[r2SCAN on HSE06 geometries] 4H-silicon carbide, pair made of silicon on the carbon site and scandium incorporated on the silicon sublattice (SiC–ScSi), 4H polytype, charge 0, spin 1/2, on the quasi-cubic site of C and the quasi-cubic site of Si, about C3v symmetry, nucleus: Sc with 4 C at 2.07 to 2.28 Å and 4 Si at 2.53 to 2.63 Å, part of the defect, 2.53 Å from the atom with the most spin (remark: transition-metal guests' couplings missed their lab check): isotropic ⁴⁵Sc hyperfine coupling a = 68.6 MHz, axial ⁴⁵Sc hyperfine coupling b (A∥ = a + 2b) = 27.9 MHz
[transition-state theory with Eckart tunneling on PW6B95-D3(BJ)//ωB97X-D3(BJ)] the gas-phase protolysis NbCp(CO)4 + N2H4 → Nb(NH2NH)(CO)4 + CpH (remark: the same calculation in ωB97M-V missed its lab check on rates): log10 of the rate constant in cm³ molecule⁻¹ s⁻¹ (100 °C, high-pressure limit) = -34.7, log10 of the rate constant in cm³ molecule⁻¹ s⁻¹ (200 °C, high-pressure limit) = -30.6, log10 of the rate constant in cm³ molecule⁻¹ s⁻¹ (300 °C, high-pressure limit) = -27.8, log10 of the rate constant in cm³ molecule⁻¹ s⁻¹ (400 °C, high-pressure limit) = -25.9
[r2SCAN+rVV10 with HSE06 band edges] ordered Mg0.75Cd0.25Te [P-43m], calcium incorporated on the magnesium sublattice (CaMg), chemically ordered alloy: only stable charge = 0.00 e
[binary-encounter-Bethe (BEB) theory on G0W0 levels//ωB97X-D3(BJ)] gaseous SiMe2(NMe2), name: (dimethylamido)dimethylsilicon (remark: not checked against measurements): electron-impact ionization rate coefficient (Maxwellian electrons, kT = 2 eV) = 9.7e-16 m³/s, electron-impact ionization rate coefficient (Maxwellian electrons, kT = 3 eV) = 5.6e-15 m³/s, electron-impact ionization rate coefficient (Maxwellian electrons, kT = 5 eV) = 3e-14 m³/s, electron-impact ionization rate coefficient (Maxwellian electrons, kT = 10 eV) = 1.4e-13 m³/s
[HSE06 on r2SCAN geometries] amorphous oxide of In and Ga in the atomic ratio 1:1, O atom (bonded to 3 In and 1 Ga; 3.58 Å from the defect) at interstitial H (charge -1; as H on metal; nearest metals Ga at 1.5 Å, In at 2.0 Å, In at 2.8 Å, Ga at 3.1 Å and In at 3.5 Å) (remark: such values missed their lab check; a learned potential made the glass; usually not the lowest form at this charge): quadrupole coupling C_Q of ¹⁷O = 1.90 MHz
[HSE06 on r2SCAN geometries] amorphous oxide with a metal composition of In:Ga:Zn = 2:1:3, O atom (bonded to 4 Zn; 2.94 Å from the defect) at interstitial H (charge -1; as H on metal; nearest metals Zn at 1.7 Å, Zn at 1.9 Å, Zn at 2.5 Å, Zn at 2.8 Å and Zn at 3.1 Å) (remark: such values missed their lab check; a learned potential made the glass; usually not the lowest form at this charge; includes a lasting rearrangement of the glass): quadrupole coupling C_Q of ¹⁷O = -1.66 MHz
[HSE06 on r2SCAN+rVV10 geometries] antipolar orthorhombic Pbca ZrO2 with a titanium cation fraction of 12.5%, lattice-matched to the polar phase's (001) plane under -2% biaxial strain, own minimum-energy orientation, cation disorder from a single Zr28Ti4O64 SQS (remark: not checked against measurements): calculated band gap (counting any defect levels) = 4.55 eV
[HSE06-D3(BJ)//r2SCAN+rVV10] crystalline NiF2 [P42/mnm], etch reaction NiF2(s) + 2 HNMe2(g) → Ni(NMe2)2(g) + 2 HF(g) (remark: only r2SCAN+rVV10 has a lab check's verdict; its electronic state is in doubt): overall reaction energy per atom removed = 4.06 eV
[DFT-r2SCAN] a-InGaZnO4 obtained at a quenching rate of 3 K ps⁻¹, In atom (bonded to 4 O and 1 H; to 5 O without the defect; 1.35 Å from the defect) at an O vacancy with one H 2.1 Å away (charge -1; as H on metal; the missing O was bonded to 2 In, 1 Ga and 1 Zn; the metals nearest to the vacant site are In at 1.3 Å, In at 2.1 Å, Ga at 2.3 Å, Zn at 2.7 Å and Ga at 3.4 Å) (remark: not checked against measurements; a learned potential made the glass; metals trap two of the electrons, and in HSE06 such forms are almost never as stable as charge +1; without the cell's charged background, about 0.2 eV higher per unit of positive charge; with the core hole its sign may differ): initial-state In 1s binding-energy shift (relative to its element's mean in the defect-free film) = 0.18 eV, initial-state In 1s binding-energy shift (relative to the same atom without the defect) = 0.18 eV
[rev-vdW-DF2] pristine (100) facet of Cu, ordered monolayer of the carboxylic acid C8H8O2 (R-COOH → RCOO* + ½ H2, R = benzyl), coverage 4.51 molecules nm⁻², 2 per surface cell (remark: this kind of calculation missed its lab check; such tilts were far too large): mean tilt of the tails from the surface normal = 38.5 degrees
[RPBE//rev-vdW-DF2] layer of adsorbed CH3 on the Al/Cu-terminated (101) facet of θ-CuAl2, lateral cell area: 1.41 nm² (remark: not checked against measurements; the surface itself rearranges; at best metastable in rev-vdW-DF2; may be far too high, as forms that rebuild the surface were set aside): mean adsorption energy per adsorbate (negative if bound) (10.7 per nm²) = -1.06 eV
[r2SCAN on HSE06 geometries] rutile SnO2 [P42/mnm], N on O's site next to Zn on Sn's site, charge +2, spin 1/2, about C1 symmetry, nucleus: N with 2 O at 1.35 to 1.36 Å and 1 Zn at 2.17 Å, part of the defect and with the most spin (remark: in a test radical the isotropic part was over 25% off the all-electron value): isotropic ¹⁴N hyperfine coupling a = 54.7 MHz, axial ¹⁴N hyperfine coupling b (A∥ = a + 2b) = 39.0 MHz